| formula | symmetry | system | functional | calculated largest energy gap near the Fermi level [eV] | calculated ε(lowest unoccupied) − ε(highest occupied) [eV] | measured |
|---|---|---|---|---|---|---|
| InGaZnO4 | R3m | Pb substituting for Ga, 1 in 4 | PBE+D3(BJ) | 0.558 | 0.000 | undoped InGaZnO4 (phase not stated): band gap 3.4 eV |